Formula; Symmetry; Case; Theory; Remark; Result
freestanding ZrO2 membrane with (001) faces and 6 cation layers, derived from the polar oIII polymorph (Pca2_1); -; polar axis c, 1×2 cell, with 3 × (F⁻ added on the positive face and O replaced by F on the negative face) per 53 Å² cell; r2SCAN+rVV10; not checked against measurements; "average metal–fluorine bond distance for F bonded to 2 cations at the positively poled surface 2.18 Å; average Bader charge on F atoms bonded to 2 cations at the positively polarized surface -0.77 e; average metal–oxygen bond distance for O bonded to 2 cations at the positively poled surface 1.98 Å; average Bader charge on O atoms bonded to 2 cations at the positively polarized surface -1.25 e; average metal–oxygen bond distance for O bonded to 3 cations at the positively poled surface 2.08 Å; average Bader charge on O atoms bonded to 3 cations at the positively polarized surface -1.30 e"
AlCl3 on F-terminated monoclinic HfO2(-111), 18.3 F per nm²; -; coverage 0.76 per nm², intact; ωB97M-V//r2SCAN+rVV10; "not checked against measurements; counts from the monomer, though the vapour can be largely dimers; the surface is metastable, as it has a lower form; a bond of the surface opens"; adsorption energy, defined as E(adsorbate/surface) − E(surface) − E(free adsorbate) -1.67 eV
a 2-atom Ru cluster on bare TiN(111), ending in Ti; -; lowest form found, unreacted with the surface; r2SCAN+rVV10; "this method missed its lab check; the program warned about an electronic state; the slab's magnetism may be an artefact"; "energy gain per atom on clustering of isolated adatoms (positive if clustering is favourable) 0.01 eV; binding energy of one atom to the rest of the adsorbed cluster, relative to an isolated adatom (positive if bound) 0.02 eV"
gas-phase reaction Ir(EtCp)(C2H4)2 + NH3 → Ir(NH2)(C2H4)2 + EtCpH; -; -; r2SCAN-D4//PBE0-D3(BJ); "not checked against measurements; the saddle lies below the separated products; the barrier from the reactants' complex may be much higher"; one-step enthalpic barrier at 298 K, measured from the isolated reactants 135.0 kJ/mol
bare (001) surface of C54-TiSi2; -; "surface Ti atom (bonded to 2 H and 7 Si; level with the adsorbate-free surface's top heavy atom) beside intact adsorbed trisilylamine, coverage 0.64 per nm²"; r2SCAN on r2SCAN+rVV10 geometries; "the thin slab distorts; the surface is metastable, as it has a lower form; at best metastable, as a reacted form is lower; a bond of the surface opens"; "ground-state q_Bader(Ti) 1.30 e; atoms-in-molecules (AIM) charge on Ti with the core vacancy present and its charge counted 0.90 e"
cubic Mo; Im-3m; under a constant hydrostatic pressure of 4 GPa, in tension along [100], other stresses relaxed, stress and strain counted from the hydrostatic state; RPBE; -; "true stress in tension at 1% strain 3.75 GPa; true stress in tension at 2.5% strain 9.03 GPa; true stress in tension at 5% strain 16.6 GPa; true stress in tension at 7.5% strain 22.6 GPa; true stress in tension at 10% strain 26.8 GPa; true stress in tension at 11.2% strain 28.0 GPa"
wurtzite ZnO with Mg on 66.7% of the cation sites; -; (0001) film at +2% biaxial strain, one quasi-random Mg32Zn16O48 cell, single domain; PBEsol; not checked against measurements; "elastic modulus C11 187 GPa; elastic modulus C12 102 GPa; elastic modulus C13 100 GPa; elastic modulus C33 96 GPa; elastic modulus C44 56 GPa"
amorphous SiO2 with 4.1 OH per 100 Å² of surface; -; "reaction O-[C6H15Si]* + MoO2Cl2 → O-MoOCl2(O[C6H15Si])* at a full inhibitor layer of butyl(dimethylamino)dimethylsilane (bound by SiMe2(nBu)(NMe2) + H* → SiC6H15* + C2H7N; 2.1 per nm²), less one molecule per cell,, 1.45 nm² cell, gas at 10 Pa"; transition-state theory on rev-vdW-DF2//r2SCAN+rVV10; "not checked against measurements; an unconfirmed saddle; one patch of a glass that a learned potential made; the product can fall back, so it assumes a further step that takes 1 s; the slab has a lower form; with estimated vibrations"; "log10 of the net turnover frequency in s⁻¹ at 250 °C, neglecting competing reactions -10.5; log10 of the net turnover frequency in s⁻¹ at 400 °C, neglecting competing reactions -10.8; log10 of the net turnover frequency in s⁻¹ at 550 °C, neglecting competing reactions -11.4"
H interstitial near the Si(001) interface with Si3N4; -; 0.3 Å into the Si from interface 2, bonded to 1 N at charge +1, bonded to 1 Si at charge -1; HSE06; "one site in one model; a metastable level; the H stays a proton, with its electrons on the stack's own atoms; this method missed its lab check"; "(+1/0) charge transition level above the Si VBM 0.85 eV; E_c − E(+1/0), Si 0.28 eV; +1/0 trap level above the valence band edge of amorphous Si3N4 2.28 eV; conduction band minimum of amorphous Si3N4 minus the (+1/0) charge transition level 2.16 eV; (0/-1) charge transition level above the Si VBM 0.32 eV; E_c − E(0/-1), Si 0.80 eV"
amorphous organosilicate dielectric (SiCOH) containing one -CH3 group per silicon atom (simulated as Si22C22O33H66); -; reaction Si-O + H2O → Si-OH + H-O of one molecule with one Si-O bond, mean over 3 typical bonds; PBE0-D3(BJ) on r2SCAN+rVV10 geometries; "barely checked against measurements; the glass is a bond-switching model; probably about 0.2 eV too low, to judge by coupled cluster on molecules"; "energy of the transition state with respect to the separated reactants (free molecule and glass) 1.38 eV; E_TS − E(lowest state of the molecule beside the bond) 1.62 eV"
amorphous In-Ga oxide (In:Ga = 1:1); -; "O atom (bonded to 3 In; to 4 In without the defect; 3.74 Å from the defect) at interstitial H (charge +1; as a hydroxyl; nearest metals In at 2.7 Å, In at 2.7 Å, In at 2.9 Å, Ga at 2.9 Å and In at 3.0 Å)"; LAK on r2SCAN geometries; "such values missed their lab check; a learned potential made the glass"; ¹⁷O C_Q 2.19 MHz
a-In–Ga–Zn–O with cation ratio In:Ga:Zn = 3:1:2; -; "H atom (of a hydroxyl; nearest O at 0.978 and 1.82 Å; its O has Zn at 2.00 Å (which has 4 O), In at 2.10 Å (5 O), Zn at 2.47 Å (4 O)) at interstitial H (charge -1; as a hydroxyl; nearest metals In at 2.4 Å, In at 2.5 Å, Ga at 2.6 Å, Zn at 2.7 Å and Zn at 2.8 Å)"; LAK on r2SCAN geometries; "such values missed their lab check, which had only other elements; a learned potential made the glass; metals trap two of the electrons, and in HSE06 such forms are almost never as stable as charge +1"; "²H QCC (C_Q) 0.247 MHz; electric field gradient asymmetry parameter 0.14"
bare Ir(111) surface; -; "W atom (in Cl3OW; bonded to O and 3 Cl, and to 2 Ir of the surface) of reacted WOCl4 (split into Cl3OW (on Ir) and Cl (on Ir)), coverage 0.98 per nm²"; RPBE ΔSCF on r2SCAN+rVV10 geometries; "its lab check passed, but had no case like this; its calibration, in a metal, may not carry over; other products may be lower; less sure for a transition metal in a compound"; W 4f7/2 XPS peak position on a Fermi-referenced binding-energy scale calibrated with one measured line 32.86 eV
adsorbed Al(C2H5)(CH3) on Al-terminated Al3Ti(110); -; -; rev-vdW-DF2; "this method missed its lab check; some starts fell apart, so it may be short-lived"; E_form (ref. Al(s), CH4(g), H2(g)) 1.18 eV
single Ta atom on freestanding 1H-NbS2 monolayer with one S vacancy in the top S layer; -; at its deepest site; rev-vdW-DF2; -; "out-of-plane position relative to the sheet center plane -0.60 Å; net Bader charge of Ta 1.58 e; Hirshfeld spin moment of Ta 0.00 μB; M_tot 0 μB; distance of closest approach between Ta and S atoms 2.33 Å; distance of closest approach between Ta and Nb atoms 2.77 Å"
Lu-doped wurtzite Al0.75Sc0.25N with Lu on 4.17% of cation sites; -; stress-free, one quasi-random Al34Sc12Lu2N48 cell, uniform polarization reversal through the layered hexagonal structure; r2SCAN; "the same calculation in r2SCAN+rVV10 missed its lab check; real films switch at far lower fields"; "intrinsic coercive field for forward switching, from the steepest slope of the energy path 18.2 MV/cm; E_c (intrinsic, max. path slope, backward) 17.4 MV/cm"